According to r²SCAN on HSE06 geometries, the complex formed by Ga on the Sn site and interstitial H in cassiterite (tin dioxide) (charge +1, spin 1/2, about C1 symmetry, nucleus: Sn with 6 O at 2.00 to 2.18 Å, 2.18 Å from the atom with the most spin) (remark: the isotropic part lacks core polarization) has an isotropic ¹¹⁹Sn hyperfine coupling a of 129 MHz and an axial ¹¹⁹Sn hyperfine coupling b (A∥ = a + 2b) of 4.60 MHz.